Simulation summary

KTlO2 [R-3m], Cd substituting for Tl, 1 in 13
functional: PBE0
calculated largest Eg near the Fermi energy: 1.486 eV
calculated gap between the highest occupied and lowest unoccupied levels: 1.246 eV
net magnetic moment of the simulation cell (spin only): 1 μB
largest local spin magnetic moment μ_spin: 0.139 μB

Ga2MgGeN4 [Amm2]
functional: r2SCAN meta-GGA
cell length a: 3.193 angstrom
b lattice parameter: 6.458 angstrom
cell length c: 9.061 angstrom
density ρ: 5.198 g cm⁻³
mean nearest-neighbour (NN) spacing: 1.888 angstrom
mean Ga–neighbor distance (4 nearest neighbors): 1.969 angstrom

K4InBr4Cl [I4/m]
functional: r2SCAN meta-GGA
calculated band gap: 3.46 eV

Zr2Nb2C3 [R-3m], neutral Zr vacancy, 28-atom cell
functional: DFT (PBEsol)
average DOS within approximately ±0.4 eV of the Fermi level: 0.493 states/eV per atom

Ta2Nb4MoW5 intermetallic [Cm]
functional: PET-MAD-S 1.6 (machine-learned potential)
mixing enthalpy with respect to P2/m TaNb2Mo3 and P2/m TaNb2W3: 0.313 meV/atom

Cu8Sn intermetallic [I4/mmm]
functional: DFT (PBEsol)
atomic volume: 12.4 Å³/atom

2H-NbSe2 [P63/mmc], Te replacing Se (TeSe), 1 in 16
functional: HSE06+D3(BJ)
remark: doubtful: the cells may differ in a second way, such as a distortion that only some of them made, so their differences needn't come from the stated change
average DOS within approximately ±0.4 eV of the Fermi level: 0.489 states/eV per atom

Zn4Mg2Se2S3Te [Cm]
functional: MACE-MPA-0 (machine-learned potential)
formation enthalpy: -0.88 eV/atom

silver tin telluride (Ag2SnTe3) [Fdd2]
functional: DFT (PBEsol)
G_Hill: 12.56 GPa
isotropic Young's modulus in the Voigt–Reuss–Hill (VRH) scheme: 34.44 GPa
Hill-averaged Poisson ratio: 0.371
vL (polycrystal): 3.157 km s⁻¹
vt (polycrystal): 1.431 km s⁻¹
ΘD (elastic): 150.7 K

gallium aluminum nitride (Ga2AlN3) [P-4m2], neutral vacancy on the Ga sublattice (VGa) (site 1 of 3), 48-atom cell
functional: DFT (PBEsol)
remark: doubtful: the cell, or its vacuum, may be too small for this result
net magnetic moment of the simulation cell (spin only): 1 μB
largest local spin magnetic moment μ_spin: 0.367 μB

W3Ag intermetallic [Immm], (010) slab, 4.4 Å film
functional: DFT (PBEsol)
calculated band gap: 0.00 eV

ZrCoPt2 intermetallic [I4/mmm], neutral vacancy on the Zr sublattice (VZr), 36-atom cell, from the pure elements
functional: DFT (PBEsol)
formation energy: 5.08 eV

hafnium sulfide (HfS3) [P21/m], Na replacing Hf (NaHf), 1 in 8
functional: MVS
calculated largest Eg near the Fermi energy: 1.057 eV
calculated gap between the highest occupied and lowest unoccupied levels: 0.114 eV
experimental value: undoped HfS3 (ZrSe3 type, P21/m): optical gap 2.8 eV (optical absorption)

tungsten titanium vanadium carbide (WTi2VC4) [R-3m], Fe replacing W (Fe(W)), 1 in 4
functional: r2SCAN+rVV10
average DOS within approximately ±0.4 eV of the Fermi level: 0.340 states/eV per atom

magnesium lead sulfide (MgPb2S3) [Immm], (001) slab, 12.2 Å film
functional: r2SCAN+rVV10
surface energy σ: 0.50 J m⁻²

yttrium telluride (Y2Te3) [Fddd], (001) slab, 12.9 Å film
functional: r2SCAN+SOC
remark: doubtful: it includes the strain energy of another functional's geometry
surface energy σ: 0.40 J m⁻²

CdZn3S2Se2 [P-4m2], Te substituting for S, 1 in 8
functional: DFT (PBEsol)
substitutional energy: 0.95 eV

TiMnO4 [P21/c], neutral O vacancy (next to 1 Mn and 2 Ti), 36-atom cell
functional: DD-RSH-CAM
calculated gap between the highest occupied and lowest unoccupied levels: 1.360 eV
largest local spin magnetic moment μ_spin: 3.488 μB

Sc6GeAs2Te3 [P-1], neutral vacancy on the Te sublattice (VTe) (site 1 of 2), 36-atom cell, from the pure elements
functional: SOGGA
remark: doubtful: it includes the strain energy of another functional's geometry
formation energy: 3.64 eV

BaRhCu2 intermetallic [R-3m]
functional: HSE06 hybrid DFT
calculated band gap: 0.00 eV

Rh2CuAl3 intermetallic [P4/mmm]
functional: vdW-DF-cx
remark: doubtful: it includes the strain energy of another functional's geometry
formation enthalpy: -0.78 eV/atom

ScOCl [Pmmn], 2D form, 3 layers
functional: DFT-LDA
CBM effective mass: 1.15 m0

ScPdGa5 intermetallic [P4/mmm], neutral vacancy on the Pd sublattice (VPd), 28-atom cell, from the pure elements
functional: HSE06 hybrid DFT
remark: doubtful: it includes the strain energy of another functional's geometry
formation energy: 2.03 eV

lanthanum chromium oxide (La2CrO6) [C2/c], (001) slab, 8.0 Å film
functional: SevenNet-l3i5 (machine-learned potential)
surface energy σ: 0.54 J m⁻²

Ag4Ca2Ba2Te3SF4 [I4mm]
functional: DFT (PBEsol)
atomic volume: 21.2 Å³/atom

Mg5Ag2Zn intermetallic [Pbam], Cu replacing Zn (CuZn), 1 in 4
functional: r2SCAN meta-GGA
average DOS within approximately ±0.4 eV of the Fermi level: 0.278 states/eV per atom

zinc gallium selenide (ZnGa2Se4) [P-42m], Bi replacing Se (BiSe), 1 in 16
functional: DD-RSH-CAM
calculated largest Eg near the Fermi energy: 1.035 eV
calculated gap between the highest occupied and lowest unoccupied levels: 1.035 eV
net magnetic moment of the simulation cell (spin only): 1 μB
largest local spin magnetic moment μ_spin: 0.289 μB
experimental value: undoped ZnGa2Se4 (phase not stated): band gap 2.2 eV (298 K, approximate)

PdCu2 intermetallic [I4/mmm], neutral Cu antisite on the Pd site (CuPd), 27-atom cell, Pd-rich
functional: HSE06 hybrid DFT
remark: doubtful: it includes the strain energy of another functional's geometry
formation energy: 0.79 eV

lanthanum gold antimonide (LaAu4Sb) [F-43m]
functional: MS0
remark: doubtful
average DOS within approximately ±0.4 eV of the Fermi level: 0.313 states/eV per atom

W2Ir3Zn intermetallic [P4/mmm], Ga replacing Zn (GaZn), 1 in 4
functional: r2SCAN+SOC
remark: doubtful: it includes the strain energy of another functional's geometry
substitutional energy: -0.45 eV

rubidium gold carbide (RbAuC2) [P4/mmm]
functional: OFR2
calculated largest Eg near the Fermi energy: 2.072 eV
calculated gap between the highest occupied and lowest unoccupied levels: 2.072 eV

Ba4Si2Te7S [Pm]
functional: DFT (PBEsol)
formation enthalpy: -1.14 eV/atom